Calculated properties

| Crystal | Case | Functional | Remark | Initial-state term of ΔE<sub>B</sub>(O 1s) relative to O attached to 2 H in H<sub>2</sub>O gas [eV] |
|---|---|---|---|---|
| SiO<sub>2</sub> (amorphous, 4.1 surface F per nm²) | O atom (bonded to O and Si of the surface) of adsorbed atomic O, surface coverage 0.69 nm⁻² | r2SCAN ΔSCF on r2SCAN+rVV10 geometries | not checked against measurements; one small patch, and a learned potential made the glass; the surface is metastable, as it has a lower form; a bond of the surface opens | 2.65 |